Calculated properties

At the HSE06 hybrid DFT level, ZnInF5 (C2/c) shows an a of 8.754 Å, a lattice parameter b of 6.516 Å, a length of lattice vector c of 7.371 Å, a density of 4.771 g/cm^3, an average nearest-neighbor distance of 2.024 Å and a lattice angle β of the conventional cell of 114.3 degrees.
At the DFT (PBEsol) level, Mn2Ca2Ge2C (C2/m, #12) (remark: without LO-TO splitting) shows a highest-frequency Γ mode without LO–TO splitting of 628 cm^-1.
According to TM, Sr3SeO6 (R-3, #148) has an E_f of -2.2 eV atom⁻¹.
At the vdW-DF3-opt1 level, Si2GeSn (P3m1, #156) shows an E_f of 0.1 eV atom⁻¹.
At the HSE06 hybrid DFT level, intermetallic Mg4Pt3AuGa2 (C2, #5) shows a V/N of 18 Å3/atom.
According to MACE-MPA-0 (machine-learned potential), intermetallic TiTaMnIr (F-43m, #216) has a V/N of 15 Å3/atom.
According to Tersoff (force field), GeSi2 (P-3m1, #164) (at 1 GPa) has a V/N of 21 Å3/atom.
According to HSE06 hybrid DFT, Zn2CdSeTeS (Cm, #8) has a bulk modulus B_0 of 55 GPa.
According to DFT (PBEsol), GaSbNAs (Pmn21, #31) has a lowest q = 0 optical phonon frequency ν_opt (minus sign if imaginary) of -140.4 cm^-1.
At the DFT (PBEsol) level, gamma′-Ni3Ti shows a c44 of 134.1 GPa, a Poisson's ratio ν_H in the Hill approximation of 0.283, an aggregate compressional wave velocity V_P of 6.632 km/s, a transverse sound velocity v_t of the polycrystalline aggregate of 3.649 km/s and an elastic-constant Debye temperature T_D of 540.2 K.
According to HSE06+BSE, InMoO4F (C2/m) (at 1.5 GPa) has a binding energy E_bind of the lowest momentum-direct exciton of 1.960 eV, an excitation energy of the lowest-lying bright excitonic state of 4.023 eV and a RI at 589 nm (incl. excitons) of 1.873.
According to HSE06 hybrid DFT, Rh4NiPtAl6 (I4/mmm) has a DOS near E_F (about ±0.4 eV) of 0.305 states/eV per atom.